| Crystal | Theory | Shortest C-Co distance (adsorbate C, surface Co) [Å] | Shortest N-Co distance (adsorbate N, surface Co) [Å] | d_C–N of the adsorbed species [Å] |
|---|---|---|---|---|
| CNC on Co(0001) | rev-vdW-DF2 | 1.88 | 2.07 | 1.36 |